Compound & Space group & experiment & Functional & Remark & Result \\
\hline
Pt2Cu3Al2 & R3m & - & EAM (force field) & doubtful: it relaxed to a cell whose proportions differ from the given one's by over 8% & stiffness matrix element C44 33.71 GPa; VRH Poisson's ratio 0.362; speed of sound (longitudinal, polycrystalline) 4.100 km s⁻¹; S-wave velocity of the polycrystalline material 1.907 km s⁻¹; θD from the mean sound velocity 267.0 K \\
BaCu2InSe4 & I-42m & - & MACE-MPA-0 (machine-learned potential) & - & stiffness matrix element C44 14.35 GPa; highest phonon frequency at q = 0 for the cell used in the calculation 207.7 cm^-1; VRH Poisson's ratio 0.365; speed of sound (longitudinal, polycrystalline) 3.430 km s⁻¹; S-wave velocity of the polycrystalline material 1.582 km s⁻¹; θD from the mean sound velocity 178.3 K \\
Ti4Hf4C5 & R3m, no. 160 & - & GGA-PBEsol & - & stiffness matrix element C44 97.81 GPa; VRH Poisson's ratio 0.232 \\
AlMo4Nb2Ti & R-3m, no. 166 & - & PET-OMat-S (machine-learned potential) & - & stiffness matrix element C44 43.62 GPa; VRH Poisson's ratio 0.378; speed of sound (longitudinal, polycrystalline) 5.479 km s⁻¹; S-wave velocity of the polycrystalline material 2.424 km s⁻¹; θD from the mean sound velocity 321.5 K \\
CuAg3 & P-6m2, no. 187 & - & EAM (force field) & - & stiffness matrix element C44 29.51 GPa; VRH Poisson's ratio 0.360; speed of sound (longitudinal, polycrystalline) 4.037 km s⁻¹; S-wave velocity of the polycrystalline material 1.887 km s⁻¹; θD from the mean sound velocity 251.9 K \\
Ru4Mo3W & P-6m2, no. 187 & - & PET-OMAD-S (machine-learned potential) & - & stiffness matrix element C44 101.6 GPa; VRH Poisson's ratio 0.361; speed of sound (longitudinal, polycrystalline) 5.867 km s⁻¹; S-wave velocity of the polycrystalline material 2.734 km s⁻¹; θD from the mean sound velocity 377.2 K \\
CuCo2Sc4 & R-3m, no. 166 & - & MACE-MPA-0 (machine-learned potential) & - & stiffness matrix element C44 43.63 GPa; VRH Poisson's ratio 0.355; speed of sound (longitudinal, polycrystalline) 4.902 km s⁻¹; S-wave velocity of the polycrystalline material 2.321 km s⁻¹; θD from the mean sound velocity 299.0 K \\
rutile titanium dioxide & P4_2/mnm, no. 136 & C44 = 124.43 GPa (rutile, single crystal, 298 K), Poisson's ratio = 0.28 (rutile), longitudinal speed of sound = 9.27 km/s (rutile, polycrystal), transverse speed of sound = 5.076 km/s (rutile, single crystal, 298 K, Hill average from single-crystal constants, Brillouin scattering), Debye temperature = 760 K (rutile) & SevenNet-l3i5 (machine-learned potential) & - & stiffness matrix element C44 101.4 GPa; VRH Poisson's ratio 0.299; speed of sound (longitudinal, polycrystalline) 9.206 km s⁻¹; S-wave velocity of the polycrystalline material 4.928 km s⁻¹; θD from the mean sound velocity 743.6 K \\
AgRh2Si & P4/mmm, no. 123 & - & MACE-MPA-0 (machine-learned potential) & - & stiffness matrix element C44 58.86 GPa; VRH Poisson's ratio 0.329; speed of sound (longitudinal, polycrystalline) 4.804 km s⁻¹; S-wave velocity of the polycrystalline material 2.426 km s⁻¹; θD from the mean sound velocity 332.0 K \\
CuIr3 & P4/mmm, no. 123 & - & SevenNet-0 (machine-learned potential) & - & stiffness matrix element C44 68.75 GPa; VRH Poisson's ratio 0.410 \\
ZnCo3 & P-6m2, no. 187 & - & HSE & - & stiffness matrix element C44 30.76 GPa; highest spin magnetic moment among all atomic sites 2.191 μB \\
Ga2AgPd2Sc & P-3m1, no. 164 & - & MACE-MPA-0 (machine-learned potential) & - & stiffness matrix element C44 27.04 GPa; VRH Poisson's ratio 0.364; speed of sound (longitudinal, polycrystalline) 4.091 km s⁻¹; S-wave velocity of the polycrystalline material 1.893 km s⁻¹; θD from the mean sound velocity 248.8 K \\